Simulation summary

compound; system; method; remark; result
α-cristobalite SiO2(101) with 4.9 single silanols per nm²; "reaction B-O-H* + SiCl4 → B-O-SiCl3* + HCl (next cycle's ligand exchange; following O-H* + BCl3 → O-BCl2* + HCl and then O-BCl2* + H2O → O-BCl(OH)* + HCl and then O-BCl(OH)* + H2O → O-B(OH)2* + HCl; the grafted B is bonded to one O of the surface), 1.63 nm² cell"; r²SCAN+rVV10; not checked against measurements; "binding energy of the reactant to the surface (negative if bound) -0.45 eV; overall reaction energy ΔE (isolated reactants → isolated products) -0.10 eV; final-state energy with the by-product desorbed, referenced to the isolated reactants (best site found) -0.22 eV; reaction energy from isolated reactants to adsorbed products (before desorption) -0.54 eV; volatile by-product desorption energy 0.44 eV"
Si(100)-(2×1), with one H on each dimer atom; reaction Si-H* + Mn(EtCp)2 → Si-Mn(EtCp)* + EtCpH (ligand exchange on a hydrogen-ended surface), 1.18 nm² cell; HSE06-D3(BJ)//r²SCAN+rVV10; "not checked against measurements; the gas's spin state is unsure"; "E_ads of the unreacted molecule (negative = bound) -0.58 eV; reaction energy ΔE, separated reactants → separated products -0.19 eV"